| Formula | Symmetry | System | Theory | Result |
|---|---|---|---|---|
| hexagonal SrBeSi2N4 | No. 190 | partner: Ag(111) | r2SCAN+rVV10 | Wad on Ag(111) (r²SCAN+rVV10) 1.04 J/m2 |
| trigonal MgBe2N2 | No. 164 | partner: Ag(111) | r2SCAN+rVV10 | Wad on Ag(111) (r²SCAN+rVV10) 1.09 J/m2; wetting ratio Wad/2γ with Ag(111) (r²SCAN+rVV10) 0.46; γ_int with Ag(111) (r²SCAN+rVV10) 1.75 J/m2 |